DFT results

Calculations on C16H10HgN4S4 (space group C2, #5) with r2SCAN+rVV10 yield an electric field gradient (EFG) Vzz at mercury nuclei of -68.0 ×10²¹ V/m², an EFG asymmetry parameter η at the Hg site of 0.03, a magnitude of e²qQ/h at the Hg site of 637 MHz and a highest Hg NQR frequency of 318 MHz. Calculations on Y2Pt6GaB (space group R-3m) with r2SCAN yield an electric field gradient (EFG) Vzz at platinum nuclei of -21.4 ×10²¹ V/m² and an EFG asymmetry parameter η at the Pt site of 0.19. With r2SCAN, we obtain for Ir3NpO12Rb2 (space group R-3m, #166) an electric field gradient (EFG) Vzz at iridium nuclei of 29.4 ×10²¹ V/m² and an EFG asymmetry parameter η at the Ir site of 0.63. With r2SCAN, we obtain for Pt2AuGe4 (space group R-3m) an electric field gradient (EFG) Vzz at platinum nuclei of 1.41 ×10²¹ V/m², an EFG asymmetry parameter η at the Pt site of 0.00, an electric field gradient (EFG) Vzz at gold nuclei of -23.0 ×10²¹ V/m², an EFG asymmetry parameter η at the Au site of 0.00, a magnitude of e²qQ/h at the Au site of 304 MHz and a highest Au NQR frequency of 152 MHz. Calculations on B2BaIrRh (space group I-4m2, #119) with r2SCAN yield an electric field gradient (EFG) Vzz at iridium nuclei of 32.7 ×10²¹ V/m², an EFG asymmetry parameter η at the Ir site of 0.00, a magnitude of e²qQ/h at the Ir site of 644 MHz and a highest Ir NQR frequency of 322 MHz. Calculations on IrNb14Ta (space group Cmmm, #65) with r2SCAN yield an electric field gradient (EFG) Vzz at iridium nuclei of 2.90 ×10²¹ V/m² and an EFG asymmetry parameter η at the Ir site of 0.62. With r2SCAN, we obtain for La5Ir2AgIn2 (space group P4/mbm) an electric field gradient (EFG) Vzz at iridium nuclei of -30.7 ×10²¹ V/m², an EFG asymmetry parameter η at the Ir site of 0.23, a magnitude of e²qQ/h at the Ir site of 605 MHz and a highest Ir NQR frequency of 305 MHz. With r2SCAN+rVV10, we obtain for AuCeRbSe3 (space group Cmcm, #63) an electric field gradient (EFG) Vzz at gold nuclei of -9.60 ×10²¹ V/m² and an EFG asymmetry parameter η at the Au site of 0.10. With r2SCAN, we obtain for AuCeGe (space group P6_3/mmc, #194) an electric field gradient (EFG) Vzz at gold nuclei of 41.8 ×10²¹ V/m², an EFG asymmetry parameter η at the Au site of 0.00, a magnitude of e²qQ/h at the Au site of 553 MHz and a highest Au NQR frequency of 277 MHz. Calculations on IrNi6Zn2 (space group C2/m, #12) with r2SCAN yield an electric field gradient (EFG) Vzz at iridium nuclei of 4.77 ×10²¹ V/m², an EFG asymmetry parameter η at the Ir site of 0.21, a magnitude of e²qQ/h at the Ir site of 94.2 MHz and a highest Ir NQR frequency of 47.4 MHz. Calculations on CaGa2Pt4 (space group P4_2/mnm, #136) with r2SCAN yield an electric field gradient (EFG) Vzz at platinum nuclei of -13.8 ×10²¹ V/m² and an EFG asymmetry parameter η at the Pt site of 0.43. Calculations on BCoIr2Sc (space group P4/mmm, #123) with r2SCAN yield an electric field gradient (EFG) Vzz at iridium nuclei of -19.1 ×10²¹ V/m², an EFG asymmetry parameter η at the Ir site of 0.30, a magnitude of e²qQ/h at the Ir site of 377 MHz and a highest Ir NQR frequency of 191 MHz. Calculations on Ag2NpBr6 (space group P-31m) with r2SCAN+rVV10 yield an electric field gradient (EFG) Vzz at silver nuclei of -0.075 ×10²¹ V/m², an EFG asymmetry parameter η at the Ag site of 0.00, an electric field gradient (EFG) Vzz at bromine nuclei of 3.89 ×10²¹ V/m², an EFG asymmetry parameter η at the Br site of 0.08, a magnitude of e²qQ/h at the Br site of 29.1 MHz and a highest Br NQR frequency of 14.5 MHz. Calculations on IrPtSb4 (space group P2_1/c, #14) with r2SCAN yield an electric field gradient (EFG) Vzz at iridium nuclei of -5.02 ×10²¹ V/m², an EFG asymmetry parameter η at the Ir site of 0.40, a magnitude of e²qQ/h at the Ir site of 99.1 MHz, a highest Ir NQR frequency of 50.8 MHz, an electric field gradient (EFG) Vzz at platinum nuclei of -1.85 ×10²¹ V/m² and an EFG asymmetry parameter η at the Pt site of 0.65. Calculations on La4Ir6O19 (space group I23) with r2SCAN yield an electric field gradient (EFG) Vzz at iridium nuclei of 27.0 ×10²¹ V/m² and an EFG asymmetry parameter η at the Ir site of 0.22. With r2SCAN, we obtain for Au4Sc (space group I4/m, #87) an electric field gradient (EFG) Vzz at gold nuclei of -7.64 ×10²¹ V/m² and an EFG asymmetry parameter η at the Au site of 0.51.